Computed values

crystal & space group & system & theory & remark & directionally averaged hole effective mass (harmonic mean) [m0] \\
\hline
ZnCaSSe & R3m & - & GGA-PBEsol & - & 0.507 \\
C3H6N8 & P-1 & (001)-plane biaxial strain: +2%, cell clamped out of plane & HISS & doubtful & 3.006 \\